Compound	Space group	Theory	Result	measured
monoclinic Eu₂H₂(BH₄)Cl	Cm	r²SCAN	total magnetic moment per atom 1.40 μB per atom	-
tetragonal PbMnO₃	P4mm	r2SCAN+U	maximum on-site magnetic moment 2.56 Bohr magnetons; magnetisation μ0M 0.58 T; magnitude of the spin polarization at the Fermi level 77 %; FM stabilisation energy against the most favourable competing order 11 meV per magnetic atom	-
monoclinic (N₃S₄)(Br₃)	P2₁/m	r2SCAN+D4	V/N 25.5 Å³/atom	-
orthorhombic KCN	Pmmn	r²SCAN	ρ 1.60 g/cm³; decomposition energy ΔEd (compound minus competing phases) 121 meV per atom; atomization energy per atom 4.79 eV/atom	KCN (cubic, Fm-3m): density 1.52 g/cm³
rhombohedral Pb₂Pt₅O₁₂	R-3	r2SCAN+rVV10	E_form -0.74 eV/atom	-
tetragonal Ba₈Mn₂O₉	P-4m2	r²SCAN	maximum on-site magnetic moment 3.70 Bohr magnetons; magnetisation μ0M 0.00 T; magnitude of the spin polarization at the Fermi level 0.0 %; FM stabilisation energy against the most favourable competing order -151 meV per magnetic atom	-
hexagonal Ca₃Mn₃Sn₂Ge	P-62m	r²SCAN	V/N 23.5 Å³/atom	-
orthorhombic Tm₃Cu₄Ge₄	Immm	GGA-PBE	E_form -0.62 eV/atom	-